[r²SCAN on HSE06 geometries] w-aluminum nitride, Si–O complex (Si_Al–O_N), charge -1, spin 1/2, about Cs symmetry, nucleus: N with 3 Al at 1.88 to 1.91 Å and 1 Si at 1.96 Å, 1.96 Å from the atom with the most spin, mean of 2 alike (remark: in a test radical the isotropic part was over 25% off the all-electron value): ¹⁴N Fermi contact hyperfine constant = 36.3 MHz, dipolar hyperfine coupling T of ¹⁴N (A∥ = A_iso + 2T) = 2.12 MHz
[rev-vdW-DF2 with spin-orbit coupling] bilayer of MoSiGeN4 (N-Ge-N-Mo-N-Si-N from the bottom) on WSi2N4 in AbBcBbA CbBaBbC stacking, sites lettered from the bottom, anions in capitals, strained to a common lattice (remark: not checked against measurements): valence band edge Ev at the zone centre relative to the vacuum above the top surface = -4.746 eV, layer-resolved VBM weight (layer 1, numbered bottom to top) = 99 %, layer-resolved VBM weight (layer 2, numbered bottom to top) = 1 %, E_CBM at K w.r.t. the vacuum above the top surface = -3.957 eV, layer-resolved CBM weight (layer 1, numbered bottom to top) = 0.00 %, layer-resolved CBM weight (layer 2, numbered bottom to top) = 100 %
[GGA-PBEsol] polar orthorhombic HfO₂ (Pca2₁) with N on 3.12% of anion sites, charge-compensated by vacancies on 1.56% of O sites, (001) film at 0% biaxial strain, Hf32O61N2 cell, uniform polarization reversal with the polar and spacer layers swapping roles (remark: not checked against measurements): ΔEsw (switching barrier) = 71.1 meV per formula unit, energy of the switched state relative to the initial state, with the dopant sites unchanged = 33.2 meV per formula unit, spontaneous polarisation along c, taken as half the switched charge = 52.4 μC cm⁻²
[r²SCAN on r²SCAN+rVV10 geometries] bare (0001) β-Si₃N₄, C atom (in C2H5Ga; bonded to 2 H, C and Ga) of reacted GaEt3 (split into C2H5Ga (on N) and 2 × C2H5 (on Si)), coverage 0.67 per nm² (remark: the surface is metastable, as it has a lower form; other products may be lower): initial-state Bader charge of C (no core hole) = -0.25 e, QTAIM charge of C in the presence of the core hole, including the hole's charge = -1.15 e, gain in QTAIM electron population of the adsorbate due to the core hole (exaggerates the charge transfer) = 0.29
[ωB97X-D3(BJ)] protolytic elimination of HCl from RhCl₃ + CH₃SH to form Rh(CH₃S)Cl₂ in the gas phase: R_H–S (reacting bond in reactant 2) = 1.34 Å, Mayer's bond order for the reacting hydrogen-sulfur bond in the second-listed reactant = 0.98
[GGA-PBEsol] fully H-covered Ge(111) surface (one terminal H per first-layer Ge), band of the Ge-H stretch of GeH bonded to three Ge (4 modes per cell) at the reacting site after the step Ge-H* + MoO2Cl2 → Ge-MoO2Cl* + HCl, 1.2 nm² cell (remark: not checked against measurements; the product may have lower forms): IR intensity per cell with the field normal to the surface = 30 km/mol
[HSE06 hybrid DFT] interstitial In near the interface of amorphous HfO2 on amorphous In3GaZn2O8, 0.5 Å into the amorphous HfO2 from interface 1, bonded to 5 O at charge +3, bonded to 5 O + 1 Zn at charge +1 (remark: one site in one model; a metastable level; includes a wider rearrangement of the stack; the defect moves or rebonds away from this site; not converged with the cell's size; this method missed its lab check): thermodynamic transition level ε(+2/+1) relative to the valence band maximum of amorphous In₃GaZn₂O₈ = 1.45 eV, separation between the amorphous In₃GaZn₂O₈ conduction-band edge and the +2/+1 trap level, EC − Et = 0.82 eV, thermodynamic transition level ε(+2/+1) relative to the valence band maximum of amorphous HfO₂ = 1.87 eV, separation between the amorphous HfO₂ conduction-band edge and the +2/+1 trap level, EC − Et = 3.69 eV
[r²SCAN+rVV10] clean a-HfO₂, ligand transfer O* + SOCl2 → O-SOCl* + Cl*, which hands Cl to a top Hf atom (originally bonded to 5 O), 1.19 nm² cell (remark: one patch of a glass that a learned potential made; other bonds change too): zero-point energy correction to the reaction energy, from separated reactants to product = 0.04 eV
[DD-RSH-CAM] ζ-niobium pentoxide, Cr substituting for Nb: nearest-neighbor Cr-O distance (charge state +1) = 1.88 Å, distance of the Cr atom from the lattice site, charge +1 = 0.25 Å, nearest-neighbor Cr-O distance (charge state 0) = 1.89 Å
[HSE06 on r²SCAN geometries] In₂O₃ (amorphous), In atom (bonded to 6 O; 2.69 Å from the defect) at interstitial H (charge -1; as a hydroxyl; nearest metals In at 2.6 Å, In at 2.7 Å, In at 2.8 Å, In at 3.5 Å and In at 3.6 Å) (remark: such values missed their lab check, which had only other elements; a learned potential made the glass; the structure isn't a minimum in HSE06; it may ionize in a larger cell; metals trap two of the electrons, and in HSE06 such forms are almost never as stable as charge +1; includes a lasting rearrangement of the glass; the sign means little, as η is near 1): ¹¹⁵In quadrupole coupling C_Q (eQV_zz/h) = 159 MHz
[HSE06 hybrid DFT] alpha-quartz silica (P3₂21, #154), Zr–Zr complex (Zr_Si–Zr_Si), net spin 0 μB at charge 0 and 1 μB at charge -1, in a metastable form at charge 0 (remark: the same atoms are lower as another defect; the pair isn't bound at some charges; such energies were too low in their lab check): Franck-Condon photoionization energy for electron release from charge -1 = 2.77 eV, vertical emission energy for recombination of a valence band hole with the defect in charge state -1 = 5.06 eV
[r²SCAN molecular dynamics] rearranged form of amorphous Al2O3 with F, one impact of a neutral 25 eV Ar atom, incident along the normal, aimed at a point 0.1 Å from the highest Al atom, on a line that passes 0.84 Å from F 1.3 Å above the top and 0.10 Å from Al at the top, slab at 0 K (remark: one trajectory, not a mean; a learned potential made the glass): highest single-atom fluorine recoil energy in the target = 12.47 eV